Calculated properties

formula, space group, system, functional, result
CdRhF6, R-3, "neutral Cd vacancy, 32-atom cell, from the pure elements", r²SCAN+rVV10, ΔEf 5.78 eV
tetragonal Nb₄Mo, "I4/m, no. 87", "(110)-oriented surface, 5.1-Å-thick slab", HSE12, calculated electronic band gap 0.00 eV
CsAu2P, Cmcm, "(010) surface, 7.2 Å film", hybrid DFT (HSE06), conduction band minimum below the vacuum level 1.69 eV
tetragonal Ba₂PdAu₃Zn₄, "P4̄m2, no. 115", "gallium dopant on a gold site (4-fold site), 1 in every 12 substituted", MS1, DOS within ~0.4 eV of EF 0.463 states/eV per atom